Formula & Space group & System & Method & Remark & Effective mass of electrons [mₑ] & observed \\
\hline
LiBiO3 & R-3c & - & PBE & - & 0.54 & - \\
GeO$_{6}$Si$_{2}$ & No. 5 & ε_[100] = +1.5%, uniaxial & GLLB-SC & - & 0.60 & - \\
ordered MgTe$_{0.25}$Se$_{0.75}$ & No. 215 & - & r²SCAN & - & 0.26 & - \\
CaPbTi2O6 & Pmm2 & - & PBEsol & doubtful & 0.81 & - \\
Ge$_{2}$Sc$_{2}$Te$_{5}$ & No. 164 & - & PBEsol & - & 0.47 & - \\
bismuth chloride & No. 176 & - & PBE & - & 0.75 & - \\
nickel phosphorus trisulfide & No. 12 & ε$_{biax}$ = +1% in the (001) plane & r2SCAN+rVV10 & doubtful & 1.79 & - \\
defect chalcopyrite CdIn2Te4 & I-4 & +1.6% uniaxial strain along [001], other dimensions held & PBEsol & - & 0.09 & unstrained CdIn2Te4 (I-4): electron mass = 0.15 m_e (approximate, nearly independent of composition across the CdIn2Se4-CdIn2Te4 alloys, thermoelectric power) \\